calcium magnesium oxide Ca3MgO4 (#65), (010) slab by r2SCAN → surface energy 0.79 J/m²